DFT results

With RPBE//rev-vdW-DF2, we obtain for the reaction Ni(iPr-dad)2* → Ni(iPr-dad)* + iPr-dad* on Al/Ni-terminated NiAl(110) precovered with 4.9 C2H5 per nm² (1.64 nm² cell, iPr-dad: 1,4-diisopropyl-1,4-diazabutadiene) (remark: a lower path may have been missed; the reactant is unbound in this method, so this means little) a forward activation barrier from the adsorbed reactant of 2.44 eV.
Calculations on loss of C2H5 from adsorbed Al(C2H5)3, giving Al(C2H5)2* and C2H5*, on Al-terminated RuAl(100) already carrying 7.4 CO per nm² (lateral cell area: 1.07 nm²) with rev-vdW-DF2 (remark: this method missed its lab check on clean surfaces' barriers; the layer rearranges into a lower form than its reference; the barrier may be too high, as the path starts above the reactants' lowest state; the surface itself rearranges; the layer rearranges into a higher form than its reference, and a lower one may exist; an earlier saddle may be higher) yield a forward activation barrier from the adsorbed reactant of 0.64 eV.
With optB88-vdW//rev-vdW-DF2, we obtain for the CH3CH2C–H bond-breaking step CH3CH2CH* → CH3CH2C* + H* on Al-terminated D023-ZrAl3(110) (remark: the same calculation in rev-vdW-DF2 missed its lab check) a forward activation barrier from the adsorbed reactant of 1.16 eV.
With rev-vdW-DF2, we obtain for the reaction Rh(EtCp)(chd)* → Rh(cyclo[CH2CHCHCHCHCH])(EtCp)* + H* on Rh(111) precovered with 7.6 CO per nm² (1.57 nm² cell, chd: 1,3-cyclohexadiene) (remark: this method missed its lab check on clean surfaces' barriers) a forward activation barrier from the adsorbed reactant of 0.72 eV and a transition-state destabilisation relative to the clean surface, both energies referenced to the gas (positive = less stable) of -0.66 eV.